## the reaction TaF5* → TaF4* + F* on Si-terminated TaSi2(10-12) precovered with 17.7 Ta per nm², 1.53 nm² cell
rev-vdW-DF2 results
remark: the layer has a lower arrangement that the search missed; the surface itself rearranges; a lower path, on which other bonds change too, may exist
Ta-F bond length in the transition state (breaking bond): 2.53 Å
transition-state imaginary-mode wavenumber with immobile slab atoms, sign dropped: 174 cm-1
net atomic Bader charges summed over the adsorbate in the transition state: -2.24 e
zero-point energy contribution to the forward activation barrier: -0.02 eV